When CH3 adsorbed on Al-terminated θ-CuAl2(001) precovered with 15.7 Al per nm² (simulation cell of 1.46 nm² in the surface plane) is calculated with rev-vdW-DF2, the net Bader charge on the adsorbate is -0.69 e, the work function change on adsorption is 0.03 eV and the highest harmonic wavenumber of the adsorbate is 3015 cm-1. When wurtzite-type AlN with lanthanum on 8.33% of the cation sites, segregated to every second (0001) plane (Al44La4N48 supercell, zero stress) is calculated with DFT-LDA (remark: the same calculation in r2SCAN+rVV10 missed its lab check), the optical permittivity perpendicular to c is 5.04 and the optical permittivity along c is 5.12. When SiHI3 adsorbed on Si-terminated ZrSi2(021) (axes c < a < b) is calculated with r²SCAN+rVV10//rev-vdW-DF2 (remark: the same calculation in rev-vdW-DF2 missed its lab check; some starts fell apart, so it may be short-lived), the adsorption energy (negative if bound) is -0.71 eV and the formation energy (against HI(g), SiH4(g) and H2(g)) is -2.81 eV. We ran RPBE//r²SCAN+rVV10 on the reaction Zr* + 4 F* + PMe3(g) → Zr vacancy + ZrF4(PMe3)(g) at a top Zr atom (originally bonded to 6 F) on β-ZrF4(100) slab (lateral cell area of 1.54 nm²) (remark: not checked against measurements) and found that its overall reaction energy per atom removed is 0.13 eV. When a pair of neutral H and Si atoms in vacuum (pair energy minus the sum of the isolated-atom energies, lowest state found) is calculated with scalar-relativistic LDA (remark: not checked against measurements), the interaction energy (1.2 Å apart) is -2.083 eV. When a Zn atom (bonded to 4 O; 2.36 Å from the defect) at an O vacancy holding one H (charge +1; as H on metal; the missing O was bonded to 2 Ga and 1 Zn; nearest metals Ga at 1.8 Å, Ga at 2.0 Å, Zn at 2.7 Å, Zn at 2.9 Å and Zn at 3.2 Å) in melt-quenched amorphous InGaZnO4 (quench rate 3 K/ps) is calculated with HSE06 on r²SCAN geometries (remark: such values missed their lab check; a learned potential made the glass), the quadrupole coupling C_Q of ⁶⁷Zn is 34.2 MHz. We ran RPBE//rev-vdW-DF2 on scission of TiF4* into TiF3* and F* on γ-TiAl(110) terminated by Al (remark: this method puts whole depositions too far uphill; may include the slab's own magnetism) and found that its reaction energy (each species adsorbed separately) is 0.80 eV. We ran PBE0-D3(BJ) on r²SCAN+rVV10 geometries on one triplet O2 molecule in a-SiBCN (8 at.% H, Si28B24N54C8H10 supercell) (guest in the most stable position of one cell, its centre 2.52 Å from the nearest atom of the empty glass, nearest guest–host pair O–H at 2.30 Å) (remark: not checked against measurements; the glass is a bond-switching model; the search can miss sites where the gas takes an electron or reacts) and found that its solution energy (from the free gas, negative if bound) is -0.14 eV. We ran r²SCAN+rVV10 on wurtzite Zn0.67Mg0.33O with La on 8.33% of the cation sites and compensating vacancies on 4.17% of the cation sites (stress-free, one quasi-random Zn26Mg16La4O48 cell) and found that its mean Born effective charge of Zn (perpendicular to c) is 2.01 e, its mean Born effective charge of Zn (along c) is 2.04 e, its mean Born effective charge of Mg (perpendicular to c) is 1.89 e, its mean Born effective charge of Mg (along c) is 2.03 e, its mean Born effective charge of La (perpendicular to c) is 3.77 e and its mean Born effective charge of La (along c) is 4.13 e. We ran r²SCAN+rVV10 on Mg/Nb co-substituted Pca2₁ ZrO2 (Mg on 3.12% of cation sites, Nb on 6.25% of cation sites) (zero external stress, random alloy modelled by one Zr29Nb2MgO64 SQS) and found that its volume per cation site is 33.65 Å³ and its mean polar displacement of the anions from their fluorite sites is 0.284 Å. When interstitial P in 2H-MoTe2 [P63/mmc] is calculated with r²SCAN+rVV10, the distance from the P atom to its nearest neighbour, Te (charge -1) is 2.33 Å. When the gas-phase reaction Hf(CH3)2Cp2 → Hf(CH3)Cp2 + CH3 is calculated with rev-vdW-DF2//PBE0-D3(BJ) (remark: not checked against measurements), the reaction enthalpy at 298 K is 279.1 kJ/mol. We ran hybrid DFT (HSE06) on polar orthorhombic (Pca21) HfO2 with Cd on 6.25% of the cation sites and compensating vacancies on 3.12% of the O sites (stress-free, one quasi-random Hf30Cd2O62 cell) (remark: not checked against measurements) and found that its theoretical band gap (counting any defect levels) is 4.72 eV. When V_O near the a-Al2O3/a-SiO2 interface (depth 0.5 Å from interface 2 into amorphous Al2O3, site bonded to 3 Al, E_F at VBM(a-Al2O3), relative to gas-phase O2 molecules) is calculated with HISS (remark: one site in one model; not checked against measurements), the formation energy (charge 0) is 6.26 eV. When a chlorine substitutional on oxygen (ClO) in alpha-SnO is calculated with DD-RSH-CAM + a hydrogenic model with r²SCAN's band mass (remark: an unsure finite-size correction; the host's gap may be too wide; this method missed its lab check), the transition level above valence band (+1/0) is 0.49 eV and the transition level below conduction band (+1/0) is 0.01 eV. We ran ωB97X-D3(BJ) on the transition state of the gas-phase ligand exchange TiI4 + SiH2Cl2 → TiClI3 + SiH2ClI (singlet path) and found that its Si-I distance (forming bond) is 2.73 Å and its Si-I Mayer bond order (forming bond) is 0.63.